Calculated properties

A Ge substitutional on C (Ge(C)) (next to 3 Mo and 3 Zr) in Zr2TiMoC4 (R3m) (1 out of 16) was studied in OFR2 (remark: doubtful: it includes the strain energy of another functional's geometry), where its substitution energy equals 1.90 eV.
Within PBEsol, an In substitutional on Zr (In(Zr)) in ZrSi2 (C2/c) (1 out of 10) is found to have a substitution energy of 5.08 eV.
A Sn substitutional on As (Sn(As)) (6-fold site) in BaAs2O6 (C2/c) (1 out of 8) was studied in HSE06 (remark: doubtful: it includes the strain energy of another functional's geometry), where its substitution energy equals 1.70 eV.
Sn substituting for Al in In3AlPAs3 (Pm) (1 in 4) was studied in r2SCAN (remark: doubtful), where its substitution energy equals 1.61 eV.
Within PBEsol, a Cd substitutional on Zn (Cd(Zn)) (6-fold site) in ZrNiZn3 (P-1) (1 out of 18) is found to have a substitution energy of 0.43 eV.
An Al substitutional on Co (Al(Co)) in L12 VCo3 (1 out of 24) was studied in HSE06, where its substitution energy equals -1.27 eV.
Ca substituting for Sr in antiperovskite Sr3SnO (Pm-3m) (1 in 24) was studied in PET-MAD-S 1.6+D3(BJ) (machine-learned potential), where its substitution energy equals -0.02 eV.
A Pt substitutional on Ta (Pt(Ta)) in 1T-TaS2 (P-3m1) (1 out of 9) was studied in rVV10, where its substitution energy equals 2.72 eV.
An Ag substitutional on Ti (Ag(Ti)) in Ti2In5 (P4/mbm) (1 out of 8) was studied in GAM (remark: doubtful: it includes the strain energy of another functional's geometry), where its substitution energy equals 1.10 eV.
Within HSE06, Pb substituting for Ga (next to 3 N) in Ga3Al3N2P4 (Pm) (1 in 6) (remark: doubtful: it includes the strain energy of another functional's geometry) is found to have a substitution energy of 2.30 eV.
A Zn substitutional on Al (Zn(Al)) in cubic double perovskite Sr2AlTaO6 (1 out of 4) was studied in PET-OMat-S (machine-learned potential) (remark: doubtful), where its substitution energy equals 5.44 eV.
Within LDA, a S substitutional on P (S(P)) in Zn2Sn2PAs3 (C2) (1 out of 4) (remark: doubtful) is found to have a substitution energy of -0.12 eV.
Within PBEsol, an Al substitutional on Pb (Al(Pb)) (site 3 of 3) in Pb4Hf3TiO12 (Pm) (1 out of 8) is found to have a substitution energy of -0.45 eV.
Within MS2, a Ta substitutional on Hf (Ta(Hf)) in Hf2Ge (I4/mcm) (1 out of 16) (remark: doubtful: it includes the strain energy of another functional's geometry) is found to have a substitution energy of 0.45 eV.
Within r2SCAN, a Co substitutional on In (Co(In)) in rock-salt InAs (Fm-3m) (1 out of 27) (remark: doubtful) is found to have a substitution energy of 1.25 eV.
P substituting for O (next to 2 Ca and 3 Ti) in CaTi2O4 (Cmcm) (1 in 24) was studied in HSE06, where its substitution energy equals 6.79 eV.
Within r2SCAN, a Pd substitutional on Cu (Pd(Cu)) (site 2 of 5) in Ag4Cu5 (Cm) (1 out of 20) is found to have a substitution energy of -0.47 eV.
Within r2SCAN, a Te substitutional on Sb (Te(Sb)) (site 1 of 2) in Ga7As5Sb2 (Cm) (1 out of 6) (remark: doubtful) is found to have a substitution energy of 0.33 eV.
Within GAM, a Cd substitutional on Au (Cd(Au)) (site 2 of 5) in TiAu9 (C2/m) (1 out of 27) (remark: doubtful: it includes the strain energy of another functional's geometry) is found to have a substitution energy of -0.36 eV.
Mg substituting for In (site 2 of 2) in In3Ga2AlAs6 (P2) (1 in 6) was studied in HSE06, where its substitution energy equals 0.45 eV.
Within HSE06, a Cd substitutional on Cu (Cd(Cu)) (site 1 of 3) in Ag5Cu3 (P4mm) (1 out of 12) (remark: doubtful: it includes the strain energy of another functional's geometry) is found to have a substitution energy of -0.22 eV.
Within r2SCAN, a Ba substitutional on Sr (Ba(Sr)) (site 1 of 2) in Sr6S5Se (C2/m) (1 out of 24) is found to have a substitution energy of 0.22 eV.
Within HSE06, an Ag substitutional on Au (Ag(Au)) in PtPd2Au (C2/m) (1 out of 9) is found to have a substitution energy of -0.09 eV.
An Y substitutional on Ba (Y(Ba)) in BaHOI (Pnma) (1 out of 8) was studied in r2SCAN, where its substitution energy equals 1.75 eV.
A Se substitutional on Te (Se(Te)) in Y6ZnTe2 (P-62m) (1 out of 6) was studied in r2SCAN, where its substitution energy equals -0.14 eV.
Within SevenNet-l3i5 (machine-learned potential), a H substitutional on O (H(O)) (6-fold site) in BaNb4O6 (P4/mmm) (1 out of 24) is found to have a substitution energy of 4.42 eV.
Rh substituting for Si in TaSi2 (P3112) (1 in 18) was studied in PBEsol, where its substitution energy equals 1.06 eV.
An Al substitutional on Ge (Al(Ge)) in Cu2GeSe3 (P31m) (1 out of 6) was studied in PBEsol, where its substitution energy equals -1.79 eV.
An Al substitutional on Ga (Al(Ga)) (site 4 of 4) in HgGa4Sb4Se (R3m) (1 out of 16) was studied in HSE06 (remark: doubtful: it includes the strain energy of another functional's geometry), where its substitution energy equals -0.05 eV.
A Eu substitutional on Sr (Eu(Sr)) in Sr2Ag3AlSn4 (C222) (1 out of 6) was studied in r2SCAN (remark: doubtful: it includes the strain energy of another functional's geometry), where its substitution energy equals 0.02 eV.
Within PET-MAD-S 1.6 (machine-learned potential), a Si substitutional on C (Si(C)) (next to 6 Nb) in TaNb2MoC2 (P3m1) (1 out of 8) is found to have a substitution energy of 3.39 eV.
Within SevenNet-l3i5 (machine-learned potential), a Zn substitutional on Ga (Zn(Ga)) (3-fold site) in MoGa3 (P4_2/mnm) (1 out of 24) is found to have a substitution energy of 0.36 eV.